First-principles data

the gas-phase reaction Zr(NEtMe)4 + H2O → Zr(NEtMe)3(OH) + HNEtMe was studied in r²SCAN-D4//PBE0-D3(BJ) (remark: not checked against measurements), where its reaction enthalpy at 298 K equals -68.7 kJ/mol.

The etch step (*Si)2(*SiH)Si(OH) + HF(g) → (*Si)(*SiH)SiF(OH) + *SiH (HF breaking the Si-Si back bond) on half-OH, half-H terminated Si(100)-(2×1) surface (one of each per dimer, every OH on the same side of the row) (1.18 nm² surface cell) was studied in r²SCAN+rVV10 (remark: not checked against measurements), where its adsorption energy before reaction (negative if bound) equals -0.73 eV, its reaction energy (from the separated reactants to the product) equals -0.90 eV and its reaction energy (from the separated reactants to the product, at the best site found) equals -0.99 eV.

Within r²SCAN on r²SCAN+rVV10 geometries, a C atom (in C2H3O2; bonded to 2 O and C) of reacted acetic acid (split into C2H3O2 (on Hf) and H (on O)) on HfO2(-111) (monoclinic, clean surface) (surface concentration Γ = 0.76 nm⁻²) (remark: other products may be lower) is found to have a Bader charge of C (ground state) of 1.65 e.

the reaction Al(N(CH3)2)2(Me-amd)* → Al(N(CH3)2)2* + Me-amd* on Al-terminated RuAl(100) (Me-amd: N,N'-dimethylacetamidinate) was studied in r²SCAN+rVV10//rev-vdW-DF2 (remark: this method puts whole depositions too far uphill), where its reaction energy (each species adsorbed separately) equals -0.11 eV.

Within transition-state theory on ωB97M-V//r²SCAN+rVV10, the reaction [C4H8O]H* + HfCl4 → [C4H8O]HfCl3* + HCl at a full inhibitor layer of butanal (bound by butanal + H* → C4H9O*; 3.0 per nm²), less one molecule per cell, on hydroxylated m-ZrO2(-111) slab carrying 4.5 bridging OH per nm² (cell footprint 1.33 nm², gas pressure set to 10 Pa) (remark: not checked against measurements; an unconfirmed saddle; with estimated vibrations) is found to have a log10 of the net rate per site in s⁻¹, ignoring competing reactions (150 °C) of -16.7, a log10 of the net rate per site in s⁻¹, ignoring competing reactions (250 °C) of -11.0 and a log10 of the net rate per site in s⁻¹, ignoring competing reactions (350 °C) of -7.1.

solid Al3(OMe)3Cl6 (molecular crystal, space group P21/c, 4 formula units per primitive cell) was studied in r²SCAN-D4//rev-vdW-DF2 (remark: the same calculation in rev-vdW-DF2 missed its lab check on differences between like compounds; melting and decomposition are ignored; this method overstates metal-organics' vapor pressures, on average over tenfold), where its log10 of the vapor pressure in Pa (25 °C) equals -1.2, its log10 of the vapor pressure in Pa (75 °C) equals 1.5, its log10 of the vapor pressure in Pa (125 °C) equals 3.4, its log10 of the vapor pressure in Pa (175 °C) equals 4.9 and its sublimation temperature at a vapor pressure of 1 Torr equals 364 K.

a (110) MgO/CaO superlattice in the rock-salt structure (3 and 1 cation planes in turn, stress-free, space group Pmmm) was studied in HSE06 on r²SCAN+rVV10 geometries (remark: not checked against measurements), where its computed band gap equals 5.85 eV.

InMe3 adsorbed on bare Ti(0001) (coverage 0.84 per nm², intact) was studied in r²SCAN+rVV10 (remark: this method missed its lab check; partly dissociated, with a bond stretched by over 18%; may include a change of the slab's magnetic state; the slab's magnetism is unchecked; the slab's magnetism is probably much exaggerated; at best metastable, as a reacted form is lower in r2SCAN+rVV10), where its adsorption energy (negative if bound) equals -2.39 eV.

Within r²SCAN, the intrinsic (111) stacking fault in a random A1-type Cu0.833Ni0.167 solid solution (segregation not included) (remark: rough) is found to have an expansion normal to the fault of 0.02 Å.

Within RPBE//rev-vdW-DF2, the reaction Ru(C2H5)Cp(CO)2* + O* → Ru(C2H4)Cp(CO)2* + OH* on Ru(0001) precovered with 5.0 O per nm² (surface cell area 1.59 nm²) (remark: the clean surface's cell may differ in width) is found to have an energy of the transition state less that on the clean surface, both relative to the gas of 1.31 eV.

Si-H scission by HF (aq., Si(SiH3)(SnH3)(OH)-H cluster for SiGeSn) (associative pathway, 3 additional explicit waters, etchant concentration 1 mol/L) was studied in ωB97M-V/SMD//B3LYP-D4 (remark: this method missed its lab check), where its Gibbs energy of the reactant complex relative to the separated reactants (25 °C) equals 19.0 kJ/mol, its Gibbs energy of the first transition state relative to the separated reactants (Si-F forms and 2 H transfers, 25 °C) equals 58.1 kJ/mol, its Gibbs energy of the intermediate relative to the separated reactants (adduct, 25 °C) equals 40.6 kJ/mol, its Gibbs energy of the second transition state relative to the separated reactants (Si-H breaks and H transfer, 25 °C) equals 67.4 kJ/mol and its Gibbs energy of the product complex relative to the separated reactants (25 °C) equals -72.0 kJ/mol.

gaseous NbO(OH) (name: hydroxooxoniobium) was studied in ωB97M-V//ωB97X-D3(BJ) (remark: the singlet is spin-contaminated, so the true gap is probably about twice this), where its electronic energy of the singlet relative to the triplet equals 0.21 eV.